Simulation summary

C₁₂H₁₃CdCl₂N₅ (space group P1̄) was studied in r2SCAN+rVV10, where its 1s-projected electron count per H site in the occupied bands equals 0.7, its mean energy of the filled hydrogen 1s states measured from the valence band edge equals -5.45 eV, its 3p-projected electron count per Cl site in the occupied bands equals 5.7 and its mean energy of the filled chlorine 3p states measured from the valence band edge equals -1.30 eV. Within r²SCAN, Br₂Cl₄PoRb₂ (space group I4/m) is found to have a r2SCAN band gap without spin-orbit coupling of 3.21 eV. CoP₄Ru (space group P2/m) was studied in r²SCAN, where its single-crystal elastic constant C44 equals 104 GPa, its single-crystal elastic constant C55 equals 177 GPa, its single-crystal elastic constant C66 equals 186 GPa, its single-crystal elastic constant C15 equals -14.5 GPa, its single-crystal elastic constant C25 equals 1.4 GPa and its single-crystal elastic constant C35 equals 14.2 GPa. Within r²SCAN, Ba3Ca2Ag4 (space group C2/m) is found to have a 5p-projected electron count per Ba site in the occupied bands of 6.0, a centroid of the occupied Ba 5p PDOS (E_F = 0) of -14.42 eV, a 4d-projected electron count per Ag site in the occupied bands of 9.9 and a centroid of the occupied Ag 4d PDOS (E_F = 0) of -4.99 eV. Within r²SCAN, P₃Pd₇Sr₂Zn (space group I4̄m2) is found to have an enthalpy of formation of -0.81 eV atom⁻¹. MoRhTaTi (space group F4̄3m) was studied in r²SCAN, where its ε′(633 nm) equals 16 and its imaginary part of the dielectric constant at a wavelength of 633 nm equals 33. Co₁₄Ga₃Y₂ (space group R3m) was studied in r²SCAN, where its DOS at E_F equals 0.69 per eV per atom. Within r²SCAN, In₂La₃Pd₃Sn (space group Amm2) is found to have a 5d-projected electron count per La site in the occupied bands of 2.1, a centroid of the occupied La 5d PDOS (E_F = 0) of -2.16 eV, a 4f-projected electron count per La site in the occupied bands of 0.2, a centroid of the occupied La 4f PDOS (E_F = 0) of -1.67 eV, a 4d-projected electron count per Pd site in the occupied bands of 9.2 and a centroid of the occupied Pd 4d PDOS (E_F = 0) of -3.23 eV. Within r2SCAN+rVV10 shifted to the HSE06 gap, P₄S₃ (space group Pnma) is found to have a static refractive index n(0) of 2.40, a high-frequency dielectric constant of 5.75, an index of refraction at 589 nm of 2.52, a Δn (long-wavelength limit) of 0.107, a birefringence (λ = 589 nm) of 0.119 and an Abbe number V_d of 15. Within r²SCAN, GaPd₂U (space group Pnma) is found to have a density of states at the Fermi level with spin-orbit coupling of 0.72 per eV per atom. Within HSE, ErNiO₃ (space group P2₁/c) (remark: 4f moments left out) is found to have a largest sphere-integrated Ni moment magnitude of 1.56 Bohr magnetons. Within r²SCAN, CsH₆IrK₂ (space group Fm3̄m) is found to have an enthalpy of formation of -0.42 eV atom⁻¹. HoPt (space group Pnma) was studied in r²SCAN, where its DOS at E_F equals 0.52 per eV per atom. Ga₉HfSc₂ (space group P4/mmm) was studied in r²SCAN, where its V_zz at the Sc nucleus equals 0.31 ×10²¹ V/m², its EFG asymmetry parameter η at the Sc site equals 0.00, its absolute value of the nuclear quadrupole coupling constant of scandium equals 1.67 MHz, its highest nuclear quadrupole resonance frequency of scandium equals 0.357 MHz, its V_zz at the Hf nucleus equals -3.51 ×10²¹ V/m² and its EFG asymmetry parameter η at the Hf site equals 0.00. Within r2SCAN+rVV10, C₉H₆O₂ (space group P1̄) is found to have a conduction-band effective mass of 4.40 m_e. Sc4Ag (space group C2/m) was studied in r²SCAN, where its average volume per atom equals 23.1 Å³ per atom. Within r²SCAN, AlIrMnNi (space group F4̄3m) is found to have a fractional change in magnetic moment per fractional change in volume of 0.32 and a bulk modulus of elasticity of 199 GPa. NbNiTi₄ (space group P4/mmm) was studied in r²SCAN, where its wavelength of the dip in reflectivity equals 420 nm and its reflectance at the local minimum of the reflection spectrum equals 48 %. EuGdO₈P₂ (space group I4̄m2) was studied in HSE, where its calculated band-gap energy equals 3.36 eV. Cs₃ScSe₆Y₂ (space group C2/m) was studied in r2SCAN+rVV10, where its electron DOS effective mass equals 1.3 m_e, its effective density of states in the conduction band at 300 K equals 3.7e+19 per cm³, its energy distance from the lowest conduction band to the next equals 0.37 eV, its hole effective mass equals 0.76 m_e, its density-of-states mass m_d* for holes equals 1.4 m_e and its effective valence band density of states (300 K) equals 4.3e+19 per cm³. La6PtAs2 (space group P-62m) was studied in r2SCAN+rVV10, where its nearest-neighbour La–Pt distance equals 2.98 Å and its nearest-neighbour La–As distance equals 3.19 Å. Within r²SCAN, Cu₃GeZn (space group R3̄m) is found to have a Bader partial charge averaged over Cu sites of -0.08 e, a Bader partial charge averaged over Zn sites of 0.26 e and a Bader partial charge averaged over Ge sites of -0.01 e. Within r2SCAN shifted to the HSE06 gap, F₆PuRb₂ (space group P3̄m1) is found to have an E_onset (direct absorption, α = 1/μm) of 6.83 eV, a calculated blueshift of the absorption onset from the bandgap of 2.87 eV, an E_onset (direct absorption, α = 10/μm) of 8.04 eV, an absorption coefficient at 589 nm from direct transitions of 0.00 per μm and a photovoltaic efficiency limit of a 0.5 μm film from direct optical transitions of 0.0 %. NaSm2IrO6 (space group P21/c) was studied in r²SCAN, where its average Bader volume of Na equals 6.9 Å^3, its average Bader volume of Sm equals 15.2 Å^3, its average Bader volume of Ir equals 11.0 Å^3 and its average Bader volume of O equals 13.0 Å^3. Within r2SCAN+U, La₄LiNiO₈ (space group Cmmm) is found to have a splitting between the top valence band and the next same-spin band of 0.03 eV. BCl₂H₄KZn (space group P2₁/m) was studied in r²SCAN, where its V_zz at the K nucleus equals -1.25 ×10²¹ V/m², its EFG asymmetry parameter η at the K site equals 0.52, its absolute value of the nuclear quadrupole coupling constant of potassium equals 1.82 MHz, its highest nuclear quadrupole resonance frequency of potassium equals 0.948 MHz, its V_zz at the Zn nucleus equals 9.81 ×10²¹ V/m² and its EFG asymmetry parameter η at the Zn site equals 0.36. Sc4InAlN2 (space group P-6m2) was studied in r²SCAN, where its absorption cross section per unit volume of a small sphere in water from 400 to 700 nm equals 22 μm²/μm³ and its absorption cross section per unit volume of a small sphere in water from 700 to 1350 nm equals 6.9 μm²/μm³. Within r2SCAN+rVV10, Cs₂Li₂Te₄Ti (space group C222) is found to have a bulk elastic modulus of 16 GPa. Ag₃Sb₃ScSe₈ (space group R3̄m) was studied in r²SCAN, where its interband contribution to ε_2 at 0.5 eV equals 8.2, its interband contribution to ε_2 at 0.75 eV equals 2.2, its interband contribution to ε_2 at 1 eV equals 3.0, its interband contribution to ε_2 at 1.25 eV equals 7.1, its interband contribution to ε_2 at 1.5 eV equals 14 and its interband contribution to ε_2 at 2 eV equals 16. Within r²SCAN, BaIn2 (space group P63/mmc) is found to have an enthalpy of formation of -0.64 eV atom⁻¹. Within r²SCAN, Au₄Ga₄Mg₃ (space group Immm) is found to have a bandwidth of hyperbolic dispersion of 0.00 eV and a mean interband ε″ (800–2500 nm) of 49. Within r2SCAN+rVV10 shifted to the HSE06 gap, CsScGeS3 (space group P21/m) is found to have a static refractive index n(0) of 2.54, a high-frequency dielectric constant of 6.43, an index of refraction at 589 nm of 2.91, a Δn (long-wavelength limit) of 0.421, a birefringence (λ = 589 nm) of 0.862 and an E_onset (direct absorption, α = 1/μm) of 1.87 eV.